rev-vdW-DF2 gives CHCHO* on Rh(100) a net Bader charge on the adsorbate of -0.56 e, a work function change on adsorption (one adsorbate per 1.16 nm²) of -0.30 eV and a highest harmonic wavenumber of the adsorbate of 3006 cm-1.

RPBE//rev-vdW-DF2 gives decomposition of surface-bound cyclo[CH(SiI₃)CHCHCHCH] to surface cyclopentadienyl and surface SiI₃ on CoSi₂(110) terminated by both Co and Si an activation barrier from the adsorbed reactant of 0.94 eV and an energy of the transition state relative to the gas-phase reactant of 1.01 eV.

r2SCAN predicts that Cd on Ru's site in RuSi [Pm-3m] has a Bader charge of Cd of 0.23 e, a magnetic moment of Cd of 0 μB, a relaxation volume of 9.3 Å³, a shortest Cd-Si distance of 2.64 Å and a shortest Cd-Ru distance of 2.92 Å.

r2SCAN gives Be interstitial at the Lomer dislocation in elemental silicon [Fd3̄m] (Burgers vector 1/2⟨110⟩, line along ⟨110⟩, glide plane (001), core structure: 5/7 ring, one defect per 15.4 Å of line) (remark: the crystal between the cell's cores is strongly sheared) a distance from Be to its nearest atom (in the bulk, charge +1) of 2.29 Å, a Löwdin charge of Be (in the bulk, charge +1) of 1.52 e and a Hirshfeld moment of Be (in the bulk, charge +1) of 0.21 μB.

r2SCAN gives a hydroxyl's O at interstitial H (charge +1) in amorphous In-Ga mixed oxide with a molar In-to-Ga ratio of 1:2 (remark: such values missed their lab check; a learned potential made the glass; some sites aren't minima in HSE06; some sites include a lasting rearrangement of the glass) a size of the quadrupole coupling C_Q of ¹⁷O (mean over the 10 sites where it's bonded to 1 In and 1 Ga) of 6.45 MHz and a size of the quadrupole coupling C_Q of ¹⁷O (mean over the 4 sites where it's bonded to 1 In and 2 Ga) of 5.44 MHz.

RPBE//r2SCAN+rVV10 predicts that the reaction NH3 → NH2* + H* (dissociative adsorption) on bare GaN(101̄0) surface (lateral cell area of 0.99 nm²) (remark: not checked against measurements) has an adsorption energy before reaction (negative if bound) of -1.02 eV, a reaction energy (from the separated reactants to the product) of -1.08 eV and a reaction energy (from the separated reactants to the product, at the best site found) of -1.52 eV.

PBEsol on HSE06 geometries predicts that an Au_{Ga} center in gallium monoarsenide (charge +1, spin 3/2, about C3v symmetry, nucleus: Au with 4 As at 2.51 to 2.53 Å, part of the defect and with the most spin) (remark: the ground state is unsure; not a gapped ground state in this method) has a net spin on the atom (in its Voronoi cell) of 0.373 electrons.

one-shot HSE06 on r2SCAN+rVV10 orbitals and geometries predicts that a vacuum-separated Hf₀.₅Zr₀.₅O₂ (100) slab containing 6 cation planes and constructed from the antipolar orthorhombic structure (space group Pbca) (bare slab biaxially strained by -1.5%, Hf and Zr on alternating cation planes, indices based on a 10.0 × 5.2 × 5.1 Å unit cell) (remark: not checked against measurements; it may have no barrier to the lower form; only metastable) has a surface energy (mean of both faces, relative to the equally strained crystal) of 1.91 J/m² and an energy relative to the bulk monoclinic (P21/c) phase without strain of 584.6 meV per cation.

r2SCAN+rVV10 gives the etch step SOCl2(g) → Cl (on 2 Ga) + SOCl (on 1 Ga and 1 O) (SOCl2 breaking its S-Cl bond) on bare β-Ga2O3(010) (1.37 nm² cell) (remark: the surface is metastable, as it has a lower form) a Cl-S distance at the transition state (a bond that the reaction breaks) of 2.44 Å.

r2SCAN on HSE06 geometries gives the (Zr_{Si}–Al_{Si}) defect complex in low quartz (silicon(IV) oxide) (charge 0, spin 1/2, about C1 symmetry, nucleus: O with 1 Si at 1.61 Å and 1 Al at 1.73 Å, 2.39 Å from the atom with the most spin) (remark: HSE06, which gave the structure, may spread the hole too far; in a test radical the isotropic part was over 25% off the all-electron value) an isotropic ¹⁷O hyperfine coupling a of -43.8 MHz and an axial ¹⁷O hyperfine coupling b (A∥ = a + 2b) of -44.0 MHz.

transition-state theory on r2SCAN+rVV10 predicts that the reaction N-H* + N-Si(NH2)3* → (N)2Si(NH2)2* + NH3 (condensation; following N-H* + SiCl4 → N-SiCl3* + HCl and then N-SiCl3* + NH3 → N-SiCl2(NH2)* + HCl and then N-SiCl2(NH2)* + NH3 → N-SiCl(NH2)2* + HCl and then N-SiCl(NH2)2* + NH3 → N-Si(NH2)3* + HCl; the grafted Si is bonded to one NH of the surface) on β-Si₃N₄(0001) (NH₂: 6.0/nm², NH: 6.0/nm²) (lateral cell size 1.50 nm²) (remark: not checked against measurements; a higher saddle may lie on the way) has a log10 of the rate constant of crossing the barrier in s⁻¹ (100 °C) of -16.3, a log10 of the rate constant of crossing the barrier in s⁻¹ (200 °C) of -10.4, a log10 of the rate constant of crossing the barrier in s⁻¹ (300 °C) of -6.6 and a log10 of the rate constant of crossing the barrier in s⁻¹ (400 °C) of -3.9.

LDA on r2SCAN+rVV10 geometries gives a free-standing (1̄11) slab of monoclinic (P21/c) Hf₀.₅Zr₀.₅O₂ with 6 cation layers (Hf and Zr in alternate planes, with 2 H2O taken up on each face, doped with 1 Sr for Hf and 1 O vacancy per 44 Å² cell, dopants in the outermost cation layer at the face with the higher vacuum level before doping) (remark: the same calculation in r2SCAN+rVV10 missed its lab check) a segregation energy from the film's middle (negative if favorable) of -2.099 eV per Sr.

r2SCAN on HSE06 geometries gives the (Si_{Hf}–N_{O}) defect complex in o-hafnium(IV) oxide [Pca2₁] (charge 0, spin 1/2, on the O site with 3 Hf at a mean 2.10 Å, about C1 symmetry, nucleus: O with 4 Hf at 2.11 to 2.27 Å, 2.88 Å from the atom with the most spin) (remark: this charge is never the stable one; the electron may be partly the host's own) a quadrupole coupling eQVzz/h of ¹⁷O of -1.60 MHz and a net spin on the atom (in its Voronoi cell) of 0.017 electrons.

HSE06 predicts that C on O's site near the interface of amorphous Al2O3 on bixbyite In2O3(001) (0.4 Å into the amorphous Al2O3 from interface 1) (remark: one site in one model; one charge is only metastable; includes a wider rearrangement of the stack; this method missed its lab check) has a transition level above valence band of bixbyite In2O3 (+4/+3) of 3.34 eV, a transition level above valence band of bixbyite In2O3 (+4/-2) of 2.87 eV, a transition level above valence band of bixbyite In2O3 (+3/+2) of 2.75 eV, a transition level above valence band of bixbyite In2O3 (+2/+1) of 2.84 eV, a transition level above valence band of bixbyite In2O3 (+1/0) of 3.24 eV and a transition level above valence band of bixbyite In2O3 (0/-1) of 2.67 eV.

LC-ωPBE-D3(BJ)/SMD//B3LYP-D4 predicts that the aqueous cleavage of the Si-O bond of Si(OH)-O at a corner of the cube Si8O12, whose other corners bear H (a cluster model of SiO2) by HF2⁻ (3 additional explicit H₂O, etchant at 1 mol L⁻¹, associative reaction path) (remark: this method missed its lab check) has a Gibbs energy barrier at 25 °C (largest rise from the reactants or any minimum reached first) of 59.3 kJ/mol and a log10 of the Eyring rate per bond in s⁻¹ (25 °C, 1 mol/L of etchant) of 2.4.

harmonic transition-state theory on RPBE//rev-vdW-DF2 gives the reaction Mo(CO)6* → Mo(CO)5* + CO* on Si-terminated tetragonal MoSi2(112) precovered with 4.8 CH3 per nm² (1.65 nm² cell) (remark: the surface itself rearranges; the layer rearranges into a higher form than its reference, and a lower one may exist; may be too fast, as any rise to the separated fragments isn't counted) a log10 of the reaction probability per collision from the gas (300 °C, if the layer doesn't block it) of -49.9.

transition-state theory on r2SCAN on r2SCAN+rVV10 geometries gives one triplet O2 molecule in non-crystalline SiOₓ of composition x = 1.75 (Si₄₀O₇₀ cell) (remark: not checked against measurements; the glass is a bond-switching model; the search can miss sites where the gas takes an electron or reacts; may hold only below about 10^5 Pa; uncertain by an order of magnitude or more; a real film may be far more permeable) a log10 of the permeability in mol/(m s Pa) (dilute gas, 25 °C, median over 5 cells) of -32.2.

LAK on r2SCAN geometries predicts that an O atom (bonded to 2 In and 2 Ga; 2.55 Å from the defect) at interstitial H (charge -1; as a hydroxyl; nearest metals Zn at 2.4 Å, Zn at 2.6 Å, Ga at 2.7 Å, In at 2.7 Å and In at 3.0 Å) in a-InGaZnO (In:Ga:Zn = 3:2:1) (remark: such values missed their lab check; a learned potential made the glass; metals trap two of the electrons, and in HSE06 such forms are almost never as stable as charge +1; includes a lasting rearrangement of the glass) has a quadrupole coupling C_Q of ¹⁷O of 3.37 MHz.

r2SCAN+rVV10 gives wurtzite GaN alloyed with Zn and Ti at 16.7% and 16.7% of the cation sites, respectively (film orientation (0001), biaxial strain -2%, one Ga₃₂Zn₈Ti₈N₄₈ SQS, switching path: uniform, via layered hexagonal) a volume per cation site (at the transition state) of 22.26 Å³, a c/a ratio (at the transition state) of 1.652 and a calculated band gap (at the transition state) of 1.55 eV.

r2SCAN predicts that a Zn atom (bonded to 4 O; 2.92 Å from the defect) at an O vacancy (charge 0; the missing O was bonded to 2 In and 2 Zn; nearest metals In at 1.5 Å, Zn at 1.9 Å, Zn at 2.4 Å, In at 2.5 Å and Zn at 2.9 Å) in amorphous In-Zn oxide (In:Zn = 1:2) (remark: not checked against measurements; a learned potential made the glass; includes a lasting rearrangement of the glass; with the core hole its sign may differ) has an initial-state Zn 1s binding-energy shift (relative to its element's mean in the defect-free film) of -0.09 eV and an initial-state Zn 1s binding-energy shift (relative to the same atom without the defect) of 0.17 eV.

r2SCAN predicts that the 12 O atoms (those within 4 Å of the defect) at interstitial H (charge -1; as H on metal; nearest metals Zn at 1.6 Å, Zn at 2.4 Å, Zn at 2.4 Å, Zn at 2.7 Å and Zn at 3.2 Å) in amorphous In-Zn oxide (In:Zn = 1:3) (remark: not checked against measurements; a learned potential made the glass; usually not the lowest form at this charge; includes a lasting rearrangement of the glass; without the cell's charged background, about 0.2 eV higher per unit of positive charge) has a mean initial-state O 1s binding-energy shift (relative to the same atoms without the defect) of -0.07 eV.

r2SCAN predicts that a Ga atom (neighbours O at 1.82, 1.84 and 1.88 Å; H at 1.59 Å; nearest metal Ga at 2.87 Å; 1.59 Å from the defect) at an O vacancy holding two H (charge +2; as one H on metal and a hydroxyl; the missing O was bonded to 3 Ga; nearest metals Ga at 1.8 Å, Ga at 2.1 Å, Ga at 2.1 Å, Ga at 3.1 Å and Ga at 3.6 Å) in amorphous In-Ga mixed oxide with a molar In-to-Ga ratio of 1:5 (remark: not checked against measurements; a learned potential made the glass; without the cell's charged background, about 0.2 eV higher per unit of positive charge; with the core hole its sign may differ) has an initial-state Ga 1s binding-energy shift (relative to its element's mean in the defect-free film) of 0.20 eV and an initial-state Ga 1s binding-energy shift (relative to the same atom without the defect) of 0.15 eV.

ωB97X-D3(BJ) gives gaseous Co(acac)(C2H4) (name: (acetylacetonato)(ethylene)cobalt) a shortest Co-O distance (center to ligand) of 1.937 Å, a longest Co-O distance (center to ligand) of 1.993 Å, a Co-C distance (center to ligand) of 2.000 Å, a smallest C2H4-Co-O angle of 116 degrees, a largest C2H4-Co-O angle of 148 degrees and a O-Co-O angle of 95 degrees.

rev-vdW-DF2 predicts that inward chlorine diffusion at TaSi₂(101̄2) (Si-terminated) (1.0 chlorine atoms nm⁻², surface to subsurface (depth ≤ 2.15 Å), most stable site in each region) (remark: not checked against measurements; a host atom moved far off its site; the saddle leads to a state with a displaced host atom) has an overall barrier (without zero-point energy) of 6.80 eV, a zero-point correction to the barrier of 0 eV and a rate prefactor (300 °C) of 2.6e+12 s⁻¹.